compound	symmetry	functional	formation energy per atom [eV/atom]
NiPtCuAl	Pmmm	r²SCAN	-0.58
TaCaCsO4	P2_1/m, No. 11	r²SCAN	-2.95
Zr3Ti3PtBi2	P-62m	PBEsol	-0.51
YBr3Cl6	R-3, No. 148	r2SCAN+rVV10	-1.07